Computed values

ZrTiSbP (P63mc) by r2SCAN meta-GGA -> electrons per atom (filled shells, Sb 5p) 3.6, band centre from the Fermi level (filled shells, Sb 5p) -2.93 eV, electrons per atom (filled shells, P 3p) 3.8, band centre from the Fermi level (filled shells, P 3p) -4.03 eV
Pd5Ge2 (C2/c) by r2SCAN meta-GGA -> field gradient Vzz (Ge) -5.81 ×10²¹ V/m², field gradient's asymmetry (Ge) 0.47, quadrupole coupling size (Ge) 27.6 MHz, highest NQR line (Ge) 4.51 MHz
Ti2CoIr2PdAl2 (P-4m2, #115) by r2SCAN meta-GGA -> resistivity times mean free path along worst axis 16.5 ×10⁻¹⁶ Ω m²
RbCuInBr6 (P1, #1) by r2SCAN+U+rVV10 -> quadrupole coupling size (Cu) 75.2 MHz, highest NQR line (Cu) 39.2 MHz, field gradient Vzz (In) 5.48 ×10²¹ V/m², field gradient's asymmetry (In) 0.90, quadrupole coupling size (In) 102 MHz, highest NQR line (In) 15.9 MHz
La8As3NSe4 (R-3m, #166) by r2SCAN+rVV10 -> interband ε2 (3 eV) 5.2, interband ε2 (5 eV) 7.5
CoMnPa2O8 (I-4, #82) by r2SCAN+U shifted to the HSE06 gap -> refractive index at 589 nm (across c) 2.53, refractive index at 589 nm (along c) 2.48
Zn3GeTe2F6 (C2) by r2SCAN meta-GGA -> electron mass (at 4° from the normal to the ab plane) 0.15 m_e, electron mass (along b) 0.27 m_e, electron mass (at 4° from a) 0.33 m_e
La5IrIn2 (Pbam, #55), 193Ir nuclear gamma resonance (NGR) spectrum by r2SCAN meta-GGA -> isomer shift against Ir metal (Ir) 3.13 mm/s